## m-Hf0.5Zr0.5O2 (001) slab in vacuum (P21/c, 6 cation layers), Hf and Zr in alternate planes, with 1 H2O taken up on each face per 27 Å² cell
r²SCAN+rVV10 results
remark: not checked against measurements; sensitive to the arrangement of H
average bond length of 2-fold coordinated O at the surface with the higher vacuum level: 1.99 Å
average Bader charge of O bonded to 2 cations at the surface with the higher vacuum level: -1.24 e
average bond length of 3-fold coordinated O at the surface with the higher vacuum level: 2.12 Å
average Bader charge of O bonded to 3 cations at the surface with the higher vacuum level: -1.33 e
avg. bond length of OH bound to 2 cations (higher-E_vac face): 2.17 Å
mean q_Bader of OH bound to 2 cations (face with higher E_vac): -0.69 e

## vacuum-separated ZrO2 (010) slab containing 4 cation planes and constructed from the non-centrosymmetric orthorhombic structure (space group Pca2_1), polar axis c, in-plane lattice relaxed, with areas as cut, bare
r²SCAN+rVV10 results
remark: not checked against measurements
mean cation–O bond length for 2-coordinate O at the surface: 1.98 Å
average Bader charge of 2-fold coordinated surface O: -1.22 e
mean cation–O bond length for 4-coordinate O at the surface: 2.24 Å
average Bader charge of 4-fold coordinated surface O: -1.38 e

## freestanding (112)-oriented tetragonal HfO2 (P42/nmc) thin film with a thickness of 8 cation layers, indexed on a 3.6 × 3.6 × 5.2 Å cell, with 1 × (O added as a peroxide) on each face per 36 Å² cell
r²SCAN+rVV10 results
remark: not checked against measurements
avg. O bond length (O CN = 2, lower-E_vac side): 2.02 Å
Bader charge averaged over O sites bound to 2 cations on the face of lower vacuum level: -1.25 e
avg. O bond length (O CN = 3, lower-E_vac side): 2.09 Å
Bader charge averaged over O sites bound to 3 cations on the face of lower vacuum level: -1.30 e
mean bond length of peroxide O bound to 2 cations (at the face with the lower vacuum level): 2.20 Å
mean Bader charge of peroxide O bound to 2 cations (at the face with the lower vacuum level): -0.68 e